Computed values

amorphous InGaZnO4 (cooled at 3 K/ps), Ga atom (bonded to 4 O; 3.35 Å from the defect) at an O vacancy holding one H (charge -1; as H on metal; the missing O was bonded to 2 In, 1 Ga and 1 Zn; nearest metals In at 1.3 Å, In at 2.1 Å, Ga at 2.3 Å, Zn at 2.7 Å and Ga at 3.4 Å) by LAK on r2SCAN geometries (remark: such values missed their lab check; a learned potential made the glass; metals trap two of the electrons, and in HSE06 such forms are almost never as stable as charge +1) => ⁷¹Ga quadrupole coupling C_Q (eQV_zz/h) -21.0 MHz
RuH(PF3)2* dissociation to Ru(PF3)2* + H* at the (0001) surface of ruthenium by r2SCAN+rVV10//rev-vdW-DF2 (remark: the same calculation in rev-vdW-DF2 missed its lab check; a bond is so stretched that an adsorbate may be little more than its pieces; a ligand is bound by another atom than usual) => forward barrier Ea,fwd, referenced to the adsorbed reactant 0.37 eV
bare (0001)-oriented β-Si3N4 surface, Si atom (in ClH2Si; bonded to 2 H and Cl, and to N of the surface) of reacted SiH2Cl2 (split into ClH2Si (on N and Si) and Cl (on Si)), coverage 0.67 per nm² by HSE06 ΔSCF on r2SCAN+rVV10 geometries (remark: its lab check passed, but had no case like this; the surface is metastable, as it has a lower form; other products may be lower) => Si 2p3/2 core-electron binding energy (CEBE) from the adsorbate-free substrate's vacuum level on a scale anchored to one measured line 107.84 eV, Si 2p3/2 CLS relative to the substrate component 1.03 eV
amorphous SiO2 with 4.1 OH/nm², reaction [CH3O3S]* + Ru(EtCp)2 → EtCp* + [CH3O3S]Ru(EtCp) (Ru(EtCp)2 = bis(ethylcyclopentadienyl)ruthenium) at a full inhibitor layer of methanesulfonic acid (bound by MeSO3H + OH* → CH3SO3* + H2O; 3.4 per nm²), less one molecule per cell,, 1.45 nm² cell by rev-vdW-DF2//r2SCAN+rVV10 (remark: not checked against measurements; one patch of a glass that a learned potential made; the slab has a lower form) => ΔE, separated reactants → adsorbed products 2.18 eV, overall energy change of reaction from isolated reactants to isolated products 2.69 eV
CCH(O)CH2CH2CCHCHCH ring adsorbed on Rh(111) by optB88-vdW//rev-vdW-DF2 (remark: the same calculation in rev-vdW-DF2 missed its lab check) => E_f [H2O(g)/CH4(g)/H2(g) reference] 7.17 eV
otherwise H-covered Si(001)-2×1, reaction Si2H5* → SiH* + SiH4(g) (elimination from an adsorbed fragment; the group's SiH3 leaves with one of its own H atoms) at the two atoms of one dimer (Ge-Si2H5 and Ge-H), 2.36 nm² cell by transition-state theory on ωB97M-V//r2SCAN+rVV10 (remark: not checked against measurements; the products lie above the transition state) => log10 of the rate constant in s⁻¹ from the start of the path at 400 °C -0.1, log10 of the rate constant in s⁻¹ from the start of the path at 600 °C 3.1, log10 of the rate constant in s⁻¹ from the start of the path at 800 °C 5.1, log10 of the rate constant in s⁻¹ from the start of the path at 1000 °C 6.5
free-standing HfO2 slab (parent phase: polar orthorhombic Pca21, orientation: (111), cation layers: 4), polar axis c, with 1 × (F⁻ added on the positive face and O replaced by F on the negative face) per 45 Å² cell by r2SCAN+rVV10 (remark: not checked against measurements) => mean bond length of F bound to 1 cation (at the polarization's positive face) 1.94 Å, mean Bader charge of F bound to 1 cation (at the polarization's positive face) -0.72 e, average metal–oxygen bond distance for O bonded to 2 cations at the positively poled surface 1.98 angstrom, mean Bader partial charge on oxygen atoms bridging 2 cations at the face toward which the polarization points -1.24 e, average metal–oxygen bond distance for O bonded to 3 cations at the positively poled surface 2.15 angstrom, mean Bader partial charge on oxygen atoms bridging 3 cations at the face toward which the polarization points -1.33 e
BN (F-43m), Sn on B's site, charge +1 by GGA-PBEsol (remark: from a small supercell, whose images affect the defect strongly) => Sn–N interatomic distance (4 closest N neighbours) 1.88 angstrom, radial force constant kr between Sn and each of its 4 nearest N neighbours 29.0 eV/Å²
amorphous indium gallium zinc oxide with an atomic ratio of In:Ga:Zn = 2:1:1, In atom (neighbours O at 2.06, 2.14, 2.21 and 2.30 Å; H at 1.78 Å; nearest metal In at 3.14 Å; 1.78 Å from the defect) at an O vacancy holding one H (charge -1; as H on metal; the missing O was bonded to 3 In and 1 Zn; nearest metals In at 2.0 Å, In at 2.1 Å, Zn at 2.3 Å, In at 2.5 Å and Zn at 3.3 Å) by HSE06 ΔSCF on r2SCAN geometries (remark: not checked against measurements; a learned potential made the glass; it may ionize in a larger cell; metals trap two of the electrons, and in HSE06 such forms are almost never as stable as charge +1; includes a lasting rearrangement of the glass; without the cell's charged background, about 0.2 eV higher per unit of positive charge) => core-electron binding energy shift ΔCEBE of In 3d from the In mean in the defect-free film -0.05 eV
gaseous Co(CO)⁻, anion of: carbonylcobalt by ωB97M-V//ωB97X-D3(BJ) (remark: spin-contaminated) => ground-state multiplicity 3
diamond cubic Si (Fd-3m), vacancy of Si next to interstitial Li, charge +1, spin 1, about Cs symmetry, nucleus: Li with 3 Si at 2.45 to 2.54 Å, part of the defect, 2.45 Å from the atom with the most spin by HSE => isotropic HFCC of ⁷Li 26.9 MHz, ⁷Li dipolar hyperfine coupling T (A∥ = a_iso + 2T) -2.80 MHz, e²qQ/h for ⁷Li -0.12 MHz, spin density integrated over the atom's Voronoi cell 0.316 electrons, local s-channel spin population (PAW-sphere projection) 0.007 electrons, p-projected spin magnetization within the atom's PAW sphere 0.027 electrons
amorphous indium gallium zinc oxide with an atomic ratio of In:Ga:Zn = 10:1:1, O atom (bonded to 3 In and 1 Zn at 1.95 to 2.38 Å), defect-free, quenched sample 4 by r²SCAN (remark: such values missed their lab check; a learned potential made the glass) => C_Q (e²qQ/h) of ¹⁷O 2.47 MHz, electric field gradient asymmetry parameter 0.55